Crystal, Case, Method, Remark, "Core-level Co 2p3/2 binding energy (from the Fermi level, calibrated to one measured line) [eV]"
bare (0001)-oriented cobalt surface, "surface Co atom (bonded to 9 Co, and to Ga of the adsorbate; level with the adsorbate-free surface's top heavy atom; one of 3 alike) beside reacted GaCl3 (split into ClGa (on Co) and 2 × Cl (on Co)), coverage = 1.19/nm2", r2SCAN ΔSCF on r2SCAN+rVV10 geometries, "its lab check passed, but had no case like this; its calibration, in a metal, may not carry over; other products may be lower; about the mean of a spin-split line", 778.34
clean CoSi2(111) with the surface stacking sequence Si/Co/Si, "surface Co atom (bonded to 7 Si, and to Zr of the adsorbate; 0.6 Å below the adsorbate-free surface's top heavy atom; one of 3 alike) beside intact adsorbed ZrCp(NMe2)3, coverage = 0.91/nm2", RPBE ΔSCF on r2SCAN+rVV10 geometries, "its lab check passed, but had no case like this; partly dissociated, with a bond stretched by over 18%; its calibration, in a metal, may not carry over", 778.44